At the rSCAN level, orthorhombic BaI2 (001) (21.7 Å film) shows an electron affinity χ of 2.23 eV.

At the PBE level, tetragonal SrC2 (110) (I4/mmm, no. 139) (14.6 Å film) shows an electron affinity χ of 2.93 eV.

According to PBEsol, InTe (010) (C2/m, no. 12) (4.4 Å film) has an electron affinity χ of 4.38 eV.

According to PBE+D3(BJ), a sheet of TiSn2S6 (C2/m, no. 12) (2 layers) has an electron affinity χ of 5.85 eV.